First-principles data

h-boron nitride [P6_3/mmc], Mg(B)–O(N) center, at the measured lattice, charge 0, atom: B with 1 O at 1.41 Å and 2 N at 1.43 to 1.44 Å, 1.4 Å from the defect; PBEsol ΔSCF on r2SCAN geometries (remark: such values missed their lab check, which had only other elements); B 1s binding energy shift with respect to the pristine bulk 0.99 eV
4H-carborundum, B(C)–Cl(C) center, 4H polytype, charge 0, on the C site with 4 Si at 1.88 to 1.90 Å and the C site with 4 Si at 1.89 Å, atom: B with 4 Si at 1.85 to 1.93 Å, part of the defect; r2SCAN ΔSCF (remark: such values missed their lab check, which had only other elements); B 1s core-level shift with respect to B_Si in the -1 charge state -3.13 eV; B 1s initial-state CLS vs. B_Si (q = -1) -2.92 eV; final-state contribution to the B 1s core-level shift relative to B on the Si site in charge state -1 -0.21 eV